First-principles data

Within r2SCAN+D3(BJ), orthorhombic ordered AlSBr0.5I0.5 (Pmm2, orthorhombic) (remark: doubtful) is found to have a mean electron mass of 0.43 m_e.
Within r2SCAN+D4, orthorhombic ordered Cs0.25K0.25Rb0.5BrF (Amm2, orthorhombic) is found to have a mean electron mass of 1.40 m_e.
Within DFT-PBEsol, monoclinic AlGa2SbAs2 (Cm, monoclinic) is found to have a mean electron mass of 0.04 m_e.
Cs3BS3 (P63/m) was studied in DFT-r2SCAN, where its mean electron mass equals 0.68 m_e.
Within DFT-r2SCAN, tetragonal Ca4GeS5 (I4, tetragonal) (remark: doubtful) is found to have a mean electron mass of 0.46 m_e.
Within EV93, tetragonal AlZn2KS4 (I-42m, tetragonal) is found to have a mean electron mass of 0.25 m_e.
Within DFT-r2SCAN, monoclinic LaAcCs2Se4 (P2/m, monoclinic) (remark: doubtful) is found to have a mean electron mass of 0.56 m_e.
orthorhombic ordered In0.4Al0.6As0.6P0.4 (Imm2, orthorhombic) was studied in vdW-DF-cx, where its mean electron mass equals 0.13 m_e.
Within DFT (LDA), trigonal Ge2Y2S5 (P-3m1, trigonal) is found to have a mean electron mass of 0.30 m_e.
Within DFT-r2SCAN, rhombohedral ordered Cd0.4Hg0.4Zn0.2S (R3m, rhombohedral) is found to have a mean electron mass of 0.09 m_e.
rhombohedral AuScS2 (R3m, rhombohedral) was studied in PBEsol+U, where its mean electron mass equals 0.42 m_e.
Within HISS, triclinic CdB2ZrS3O3 (P1, triclinic) is found to have a mean electron mass of 1.43 m_e.
tetragonal MgLuNO (P4/mmm, tetragonal) was studied in WC, where its mean electron mass equals 0.18 m_e.
tetragonal PbBa4O5 (I4, tetragonal) was studied in DFT-PBEsol, where its mean electron mass equals 0.70 m_e.
hexagonal CdLiSb (P6_3mc, hexagonal) was studied in EV93, where its mean electron mass equals 0.05 m_e.
Within DFT-r2SCAN, rhombohedral ordered AlP0.5As0.25Sb0.25 (R3m, rhombohedral) is found to have a mean electron mass of 0.33 m_e.
triclinic Bi5SbWO12 (P1, triclinic) was studied in DFT-PBEsol (remark: doubtful), where its mean electron mass equals 0.80 m_e.
Within GAM, monoclinic PtHfSr2O6 (C2/m, monoclinic) (remark: doubtful) is found to have a mean electron mass of 0.49 m_e.
Rb2VF4 (I4/mmm) was studied in WC, where its mean electron mass equals 0.49 m_e.
Within OFR2, rhombohedral SnAuAs (R3m, rhombohedral) (remark: doubtful) is found to have a mean electron mass of 0.07 m_e.
Within SCAN+rVV10, monoclinic BiAgBaSeS2 (Pm, monoclinic) is found to have a mean electron mass of 0.35 m_e.
Within DFT-r2SCAN, tetragonal InAuBa2O4 (P4/mmm, tetragonal) is found to have a mean electron mass of 0.31 m_e.
Within r2SCAN+D3(BJ)-ATM, trigonal HfLuSbO6 (P312, trigonal) is found to have a mean electron mass of 0.44 m_e.
Within DFT-r2SCAN, LiBa4AgC2O10 (I-42m) is found to have a mean electron mass of 1.72 m_e.
Within DFT-HSE06, rhombohedral lithium aluminum disulfide (R-3m, rhombohedral) is found to have a mean electron mass of 0.50 m_e.
orthorhombic ordered Cs0.5Rb0.5SnF3 (Amm2, orthorhombic) was studied in DFT-HSE06 (remark: doubtful), where its mean electron mass equals 5.69 m_e.
Within DFT-PBEsol, Ag2ZnI4 (P-42m) is found to have a mean electron mass of 0.22 m_e.
monoclinic AgYSe2 (P2/m, monoclinic) was studied in DFT-r2SCAN, where its mean electron mass equals 0.57 m_e.
orthorhombic TiZrMgO5 (Cmc2_1, orthorhombic) was studied in DFT (LDA), where its mean electron mass equals 2.10 m_e.
Within DFT-r2SCAN, HgSb2S2Cl2 (C2/m) is found to have a mean electron mass of 0.27 m_e.
monoclinic PbCa2I6 (C2/m, monoclinic) was studied in MS1, where its mean electron mass equals 0.64 m_e.
monoclinic Ge2BiGaSe5 (Cm, monoclinic) was studied in DFT-r2SCAN, where its mean electron mass equals 0.48 m_e.